First-principles data

At the r2SCAN+rVV10 level, one Li atom on free-standing monolayer h-BN with a single B vacancy (where it lands) shows a Bader effective charge of Li, positive for electron loss of 0.90 e, a Hirshfeld spin moment of Li of 0.02 μB, a net magnetic moment (spin) of 2 μB and a minimum Li–N distance of 1.95 Å.